Simulation summary

We ran rev-vdW-DF2 on the loss of one H atom from adsorbed CH3CH2OH to the Rh(111) surface, leaving CH3CH2O* and H*, at a CH2CHCH2 precoverage of 3.0 per nm² (periodic surface cell of 1.01 square nanometres) (remark: this method missed its lab check on clean surfaces' barriers; any barrier to entering the layer is left out) and found that its saddle-point energy with respect to the gaseous reactant is 0.06 eV.
We ran optB88-vdW//rev-vdW-DF2 on (CH3)2NNH2(ads) → CH3N(CH2)NH2(ads) + H(ads) on Mo(110) at an O precoverage of 10.7 nm⁻² (periodic surface cell of 1.12 square nanometres) (remark: the same calculation in rev-vdW-DF2 missed its lab check on clean surfaces' barriers; the layer has a lower arrangement that the search missed; the barrier may be too high, as the path starts above the reactants' lowest state; the layer rearranges into a higher form than its reference, and a lower one may exist; any barrier to entering the layer is left out) and found that its saddle-point energy with respect to the gaseous reactant is -0.36 eV.
We ran rev-vdW-DF2 on the reaction Ni(CH2CHCH2)(Cp)* → Ni(cyclo[CCHCHCHCH])(CH2CHCH2)* + H* on Ni/Si-terminated NiSi(111) precovered with 7.8 Ni per nm² (1.16 nm² cell) (remark: this method missed its lab check on clean surfaces' barriers) and found that its saddle-point energy with respect to the gaseous reactant is -2.93 eV.
When the dissociation step Ru(CO)5(a) → Ru(CO)4(a) + CO(a) on the Al-terminated RuAl(100) slab with extra Al preadsorbed at an areal density of 14.9 nm⁻² (periodic surface cell of 1.61 square nanometres) is calculated with optB88-vdW//rev-vdW-DF2 (remark: the same calculation in rev-vdW-DF2 missed its lab check on clean surfaces' barriers; the surface itself rearranges; the layer is metastable; further bonds break past the saddle), the saddle-point energy with respect to the gaseous reactant is -2.44 eV and the transition-state energy relative to that on the clean surface, both referenced to the gas phase is -0.42 eV.
We ran RPBE//rev-vdW-DF2 on the reaction Al(CH3)2Cl* → Al(CH3)Cl* + CH3* on the Al/Sc termination of Al3Sc(111) precovered by CH3 at 8.6 per nm² (periodic surface cell of 1.16 square nanometres) and found that its saddle-point energy with respect to the gaseous reactant is 3.11 eV.
When SiCl4(ads) → SiCl3(ads) + Cl(ads) on Si-terminated IrSi(011), axes b < a < c, at an Ir precoverage of 19.1 nm⁻² (periodic surface cell of 1.57 square nanometres) is calculated with RPBE//rev-vdW-DF2, the saddle-point energy with respect to the gaseous reactant is 0.83 eV.
We ran RPBE//rev-vdW-DF2 on the loss of one H atom from adsorbed HCOOH to the Ir(111) surface, leaving HCOO* and H*, at a CO precoverage of 7.8 per nm² (periodic surface cell of 1.03 square nanometres) (remark: the layer rearranges into a higher form than its reference, and a lower one may exist; any barrier to entering the layer is left out) and found that its saddle-point energy with respect to the gaseous reactant is 1.19 eV.
When the reaction HCHO* → HCO* + H* on Ru(0001) precovered with 1.3 dmbd per nm² (1.59 nm² cell, dmbd: 2,3-dimethylbutadiene) is calculated with rev-vdW-DF2 (remark: this method missed its lab check on clean surfaces' barriers; any barrier to entering the layer is left out), the saddle-point energy with respect to the gaseous reactant is -1.31 eV.
When the reaction Co(tmeda)Cl2* → Co(CH3N(CH2)CH2CH2N(CH3)CH3)Cl2* + H* on Co/Si-terminated CoSi(100) precovered with 14.1 Si per nm² (1.56 nm² cell, tmeda: tetramethylethylenediamine) is calculated with RPBE//rev-vdW-DF2 (remark: the surface itself rearranges), the saddle-point energy with respect to the gaseous reactant is 1.25 eV.
We ran RPBE//rev-vdW-DF2 on bond scission in SiClI3* yielding SiI3* + Cl* on hexagonal MoSi2(10-11) terminated by Si atoms (remark: the surface itself rearranges) and found that its saddle-point energy with respect to the gaseous reactant is 1.39 eV.
We ran r2SCAN+rVV10//rev-vdW-DF2 on SiH3Cl(a) → SiH2Cl(a) + H(a) on Si-terminated t-WSi2(112) predosed to a coverage of 8.0 Cl atoms/nm² (periodic surface cell of 1.24 square nanometres) (remark: the same calculation in rev-vdW-DF2 missed its lab check on clean surfaces' barriers; the layer has a lower arrangement that the search missed; the surface itself rearranges; the layer rearranges into a higher form than its reference, and a lower one may exist; may include a further rebuilding of the surface) and found that its saddle-point energy with respect to the gaseous reactant is 1.20 eV.
We ran r2SCAN+rVV10//rev-vdW-DF2 on the reaction Ti(N(CH3)2)3(Cp)* → Ti(N(CH3)2)2(Cp)* + N(CH3)2* on Si-terminated C54-TiSi2(111) precovered with 7.7 CH3 per nm² (periodic surface cell of 1.82 square nanometres) (remark: the same calculation in rev-vdW-DF2 missed its lab check on clean surfaces' barriers; the barrier may be too high, as the path starts above the reactants' lowest state; the surface itself rearranges; the layer rearranges into a higher form than its reference, and a lower one may exist) and found that its saddle-point energy with respect to the gaseous reactant is 1.36 eV.
When the reaction Co(EtCp)2* → Co(cyclo[C(CHCH3)CHCHCHCH])(EtCp)* + H* on Si-terminated CoSi2(111) precovered with 4.7 I per nm² (periodic surface cell of 1.49 square nanometres) is calculated with rev-vdW-DF2 (remark: this method missed its lab check on clean surfaces' barriers), the saddle-point energy with respect to the gaseous reactant is -0.44 eV and the transition-state energy relative to that on the clean surface, both referenced to the gas phase is 0.11 eV.
We ran rev-vdW-DF2 on the reaction Co(CO)3(NO)* → Co(CO)2(NO)* + CO* on Al/Co-terminated CoAl(110) precovered with 4.4 CH3 per nm² (0.91 nm² cell) (remark: this method missed its lab check on clean surfaces' barriers; the saddle has no imaginary mode on a rigid slab; the layer rearranges into a higher form than its reference, and a lower one may exist; further bonds break past the saddle) and found that its saddle-point energy with respect to the gaseous reactant is -2.38 eV and its transition-state energy relative to that on the clean surface, both referenced to the gas phase is 0.31 eV.
We ran optB88-vdW//rev-vdW-DF2 on the reaction Si3H8* → SiH3SiHSiH3* + H* on Si-terminated HfSi(210) (axes b < c < a) (remark: the same calculation in rev-vdW-DF2 missed its lab check; the barrier may be too low, as DFT didn't follow the whole path) and found that its saddle-point energy with respect to the gaseous reactant is -1.63 eV.
We ran r2SCAN+rVV10//rev-vdW-DF2 on SiH2Cl2(ads) → SiHCl2(ads) + H(ads) on TaSi2(10-12) (Si termination, Cl precoverage 9.2 nm⁻²) (periodic surface cell of 1.53 square nanometres) (remark: the same calculation in rev-vdW-DF2 missed its lab check on clean surfaces' barriers; the layer has a lower arrangement that the search missed; the barrier may be too high, as the path starts above the reactants' lowest state; the surface itself rearranges; counts from the reactant's rearranged layer; the top may be too high, as its layer is in a higher form than the reactant's; may include a further rebuilding of the surface; the layer is metastable) and found that its saddle-point energy with respect to the gaseous reactant is 2.15 eV.